Calculated properties

Formula  Symmetry  System  Method  Result
Co-Ru-Al compound CoRu4Al5  P4/mmm  -  r2SCAN + spin-orbit coupling  orbital moment μ_L of Co for spins parallel to the a axis 0.037 μB; m_orb(Co) for M ∥ c 0.040 μB
copper manganese bromide Cu2MnBr8  P-1  -  r2SCAN+U+rVV10  in-plane conduction-band effective mass 3.6 m_e; density-of-states mass of conduction electrons 4.8 m_e; 300 K effective density of conduction-band states N_C 2.6e+20 cm^-3; energy difference from the first conduction band to the next with the same spin 0.02 eV; effective mass of holes 2.8 m_e; intralayer hole effective mass 2.1 m_e
Ca-Rh-Ir-Sn compound Ca2Rh3IrSn4  P-4m2  -  DFT-r2SCAN  Ir NQCC (absolute value) 173 MHz; highest Ir NQR frequency 86.6 MHz
WO8P2  C2/m  S substituting for O, 4i site at (0.01, 0, 0.76)  r2SCAN+rVV10 with HSE06 band edges  donor level (+/0) above E_v 1.32 eV; donor level (+/0) below E_c 2.28 eV
Ca5P3F  P63/mcm  electron carriers  HSE06 + spin-orbit coupling  thermoelectric power at 900 K and a carrier density of 1e+18 cm⁻³ -740 μV/K; thermoelectric power at 900 K and a carrier density of 1e+19 cm⁻³ -545 μV/K; thermoelectric power at 900 K and a carrier density of 1e+20 cm⁻³ -348 μV/K; thermoelectric power at 900 K and a carrier density of 1e+21 cm⁻³ -162 μV/K
Ruddlesden-Popper Al2La2SrO7  -  vanadium substituting for Al  r2SCAN with HSE06 band edges  double donor level (2+/+) above E_v 2.17 eV; double donor level (2+/+) below E_c 2.20 eV; donor level (+/0) above E_v 2.92 eV; donor level (+/0) below E_c 1.45 eV
copper aluminum hafnium sulfide CuAlHfS4  Imma  holes in the valence band  HSE06 + spin-orbit coupling  (PF/τ)_max (300 K) 14 ×10¹⁰ W/(m K² s); (PF/τ)_max (600 K) 37 ×10¹⁰ W/(m K² s); (PF/τ)_max (900 K) 58 ×10¹⁰ W/(m K² s)
CaFeTiP3O12  R3c  calculated at 300 K  r2SCAN+U  κ_L,a 2.3 W/m-K; b-axis lattice thermal conductivity 2.3 W/m-K; lattice part of the thermal conductivity along c 1.9 W/m-K